When alpha-KrF2 (at a pressure of 1 GPa) is calculated with r2SCAN+D3(BJ), the lowest zone-center optical phonon frequency (negative if imaginary) is 152.9 1/cm. When C12H8AgN5O3 in C2 (at a pressure of 1 GPa) is calculated with r2SCAN+D3(BJ), the lowest zone-center optical phonon frequency (negative if imaginary) is 22.57 1/cm. When CaAuP in I-4m2 is calculated with DFT (r2SCAN), the lowest zone-center optical phonon frequency (negative if imaginary) is 51.06 1/cm. When BaHfAs2O8 in P-3m1 is calculated with CHGNet 0.3.0 (machine-learned potential), the lowest zone-center optical phonon frequency (negative if imaginary) is 23.58 1/cm. We ran PET-OMat-S (machine-learned potential) on Hf2W7 in P-3m1 and found that its lowest zone-center optical phonon frequency (negative if imaginary) is 89.78 1/cm. We ran Stillinger-Weber (force field) on Zn3HgS2Se2 in R3m and found that its lowest zone-center optical phonon frequency (negative if imaginary) is 47.93 1/cm. When Ba3In2O5Se in P4/mmm is calculated with DFT (r2SCAN), the lowest zone-center optical phonon frequency (negative if imaginary) is 50.20 1/cm. When MgHgTe2 in Pmn21 is calculated with PET-OMAD-S (machine-learned potential), the lowest zone-center optical phonon frequency (negative if imaginary) is 10.06 1/cm. We ran PET-MAD-S 1.6 (machine-learned potential) on K2CuAuI6 in I4/mmm and found that its lowest zone-center optical phonon frequency (negative if imaginary) is -37.17 1/cm. We ran DFT (PBEsol) on Nb2Ru3Sn2 in R3m and found that its lowest zone-center optical phonon frequency (negative if imaginary) is 115.1 1/cm. When LaCuP in P63/mmc is calculated with DFT (PBEsol), the lowest zone-center optical phonon frequency (negative if imaginary) is 107.6 1/cm. We ran MACE-MPA-0 (machine-learned potential) on Sr2SnGeP4 in I-4 and found that its lowest zone-center optical phonon frequency (negative if imaginary) is 54.50 1/cm. When Pt3Au7 in Amm2 is calculated with PET-OMat-S (machine-learned potential), the lowest zone-center optical phonon frequency (negative if imaginary) is 45.14 1/cm. When NaCdInCl6 in P312 is calculated with DFT (PBEsol), the lowest zone-center optical phonon frequency (negative if imaginary) is 48.55 1/cm, the average high-frequency dielectric constant is 3.181, the mean long-wavelength refractive index is 1.784 and the optical birefringence (extraordinary minus ordinary) is -0.094. When Cs2TiWN4 in I-4 is calculated with MACE-MPA-0 (machine-learned potential), the lowest zone-center optical phonon frequency (negative if imaginary) is 37.88 1/cm. We ran PET-MAD-S 1.6 (machine-learned potential) on GaAlNBi in P3m1 and found that its lowest zone-center optical phonon frequency (negative if imaginary) is 50.28 1/cm. When Ru10CuPd in P-6m2 is calculated with MACE-MPA-0 (machine-learned potential), the lowest zone-center optical phonon frequency (negative if imaginary) is 34.83 1/cm. When Sr2Pt3CdSb4 in P-4m2 is calculated with PET-OMat-S (machine-learned potential), the lowest zone-center optical phonon frequency (negative if imaginary) is -39.83 1/cm. We ran PET-MAD-S 1.6 (machine-learned potential) on Cu3W13 in Amm2 and found that its lowest zone-center optical phonon frequency (negative if imaginary) is 85.43 1/cm. We ran PET-OMat-S (machine-learned potential) on Cr3Co4 in I4/mmm (remark: doubtful: it relaxed to a cell whose proportions differ from the given one's by over 8%) and found that its lowest zone-center optical phonon frequency (negative if imaginary) is 72.15 1/cm. When Pt7Co in Fm-3m is calculated with DFT (PBEsol), the lowest zone-center optical phonon frequency (negative if imaginary) is 76.57 1/cm. We ran EAM (force field) on PtAg5 in C2/m and found that its lowest zone-center optical phonon frequency (negative if imaginary) is 62.48 1/cm. We ran PET-OMAD-S (machine-learned potential) on InGa3Al3P7 in R3m and found that its lowest zone-center optical phonon frequency (negative if imaginary) is 39.09 1/cm. We ran MACE-MPA-0 (machine-learned potential) on Ti6CoPd in Pm-3 and found that its lowest zone-center optical phonon frequency (negative if imaginary) is 121.4 1/cm.